Calculated properties

| Crystal | Case | Theory | TS bond length of the new Zn-P bond [Å] | TS bond length of the new C-In bond [Å] | Saddle-point distance R(Zn···C) of the bond broken in the reaction [Å] |
|---|---|---|---|---|---|
| InP(110) (clean surface) | reaction Zn(C2H5)2(g) → ZnC2H5* + C2H5* (dissociative adsorption; ZnC2H5 goes to the P atom and C2H5 to the In atom) at two top atoms that face each other across a trough (bare In and bare P), 1.47 nm² cell | r2SCAN+rVV10 | 2.44 | 2.46 | 2.11 |